Computed values

compound, space group, method, magnetic moment per atom [Bohr magnetons per atom]
LiCa2Ir2, C2/c, DFT (r2SCAN), 0.0
PdTeBr, C2/m, r2SCAN+rVV10, 0.0
AgIn3Bi, P4/nmm, DFT (r2SCAN), 0.0
Fe3AuN, #221, DFT-PBE, 1.5